DFT results

Formula & Symmetry & System & Theory & Remark & Result \\
\hline
CuAg₉ & P4/mmm, tetragonal & (110) slab, 8.1 Å thin film & MS0 & doubtful: it includes the strain energy of another functional's geometry & γ_surf 1.01 J/m2 \\
GaAlPSb & Pm & neutral P vacancy (site 2 of 3), 24-atom cell & r2SCAN & - & average outward breathing displacement of the defect's nearest neighbours -0.159 Å; largest displacement of a host atom 0.518 Å \\
V₂TaTiO₆ & R3, rhombohedral & - & LDA & - & near-Fermi-level density of states (DOS, window half-width ≈ 0.4 eV) 0.607 states/eV per atom; DOS spin polarization near E_F 29.95 %; largest local spin magnetic moment μ_spin 1.893 Bohr magnetons \\
Pd₆La₂B & P3̄m1, trigonal & (0001) slab, 10.6 Å thin film & GAM & doubtful: it includes the strain energy of another functional's geometry & γ_surf 0.72 J/m2 \\
Au₄Pt & I4/m, tetragonal & (101) slab, 3.4 Å thin film & r2SCAN+SOC & - & WF 5.26 eV \\
NiRb₂Cl₅ & I4mm, tetragonal & (100) slab, 14.1 Å thin film & PBEsol & - & largest local spin magnetic moment μ_spin 0.656 Bohr magnetons \\
Ag2CuSbTe4 & I-42m & - & optPBE-vdW & - & near-Fermi-level density of states (DOS, window half-width ≈ 0.2 eV) 0.440 states/eV per atom \\
AlCoNb & Pnma, orthorhombic & (010) slab, 5.8 Å thin film & HSE06 & - & near-Fermi-level density of states (DOS, window half-width ≈ 0.2 eV) 0.436 states/eV per atom \\
Ga₂Sc₂GeO₈ & C2/m, monoclinic & - & evGW0@PBEsol & - & theoretical largest energy gap near the Fermi level 5.262 eV; theoretical energy gap between occupied and unoccupied states 5.262 eV \\
InPt₇ & Fm3̄m, cubic & Pb at the In position, 1 in every 4 substituted & r2SCAN+SOC & - & near-Fermi-level density of states (DOS, window half-width ≈ 0.4 eV) 0.938 states/eV per atom \\
ZnSnS₂ & P6₃mc, hexagonal & two-dimensional structure, 2L & MS0 & doubtful & WF 3.29 eV \\
VInO₄ & I4₁/a, tetragonal & - & SCAN & - & formation energy -2.28 eV atom⁻¹ \\
LaRuSi2 & P21/m & - & HSE06 & - & near-Fermi-level density of states (DOS, window half-width ≈ 0.4 eV) 0.308 states/eV per atom \\
Al₂Ga₃P₄Sb & Imm2, orthorhombic & (010) slab, 4.0 Å thin film & PBEsol & - & conduction band minimum below the vacuum level 3.82 eV \\
Hf₄Sb₂AsP & P3̄m1, trigonal & (112̄0) slab, 7.6 Å thin film & HSE06 & - & near-Fermi-level density of states (DOS, window half-width ≈ 0.2 eV) 0.432 states/eV per atom \\
Pd₄Pt₂Y₂B & I4/mmm, tetragonal & - & rMS-RPBEl & - & near-Fermi-level density of states (DOS, window half-width ≈ 0.4 eV) 0.358 states/eV per atom \\